DFT results

With r²SCAN, we obtain for cubic Ra2ScIrO6 [Fm-3m, cubic] a nearest-neighbour Ir–O distance of 1.99 angstrom, a nearest-neighbour Sc–O distance of 2.13 angstrom and a nearest-neighbour Ra–O distance of 2.92 angstrom. With r²SCAN shifted to the HSE06 gap, we obtain for trigonal Cs3Zn2PaO6 [P-3m1, trigonal] a RI at 589 nm (polarization ⊥ c) of 1.86 and an index of refraction along c at a wavelength of 589 nm of 1.83. With r²SCAN+rVV10, we obtain for monoclinic RaCaI4 [P2/c, monoclinic] an E above hull of 46 meV atom⁻¹, a cohesive energy Ec of 3.53 eV per atom, a mass density of 4.76 g/cm^3 and an E_form (SOC) of -1.892 eV per atom. Calculations on orthorhombic Sc3AlC3 [Pmma, orthorhombic] with r²SCAN yield an absorptive part of the interband relative permittivity at 0.5 eV of 29, an absorptive part of the interband relative permittivity at 0.75 eV of 27, an absorptive part of the interband relative permittivity at 1 eV of 21, an absorptive part of the interband relative permittivity at 1.25 eV of 18, an absorptive part of the interband relative permittivity at 1.5 eV of 14 and an absorptive part of the interband relative permittivity at 2 eV of 11. Calculations on orthorhombic CsCeMnSe3 [Cmcm, orthorhombic] with r²SCAN+rVV10 yield a density of states effective mass for electrons of 7.8 m_e, a conduction band effective density of states Nc at 300 K of 5.5e+20 cm⁻³, a CB1–CB2 separation within the CBM spin channel of 0.01 eV, a mh* (DOS) of 27 m_e, a Nv at 300 K of 3.5e+21 cm⁻³ and an energy separation to the next valence band of the same spin of 0.00 eV. Calculations on rhombohedral RbAmS2 [R-3m, rhombohedral] with r²SCAN+rVV10 yield a DOS at EF with SOC of 0.59 per eV per atom. Calculations on Sr2RhAu3Sn4 [P-4m2] with r²SCAN yield a L* value of 76, an a* value of 1, a CIE 1976 b* coordinate of 5 and a C* of 6. With r²SCAN, we obtain for Pd5Cu2Te [I4/mmm] a B0 of 159 GPa.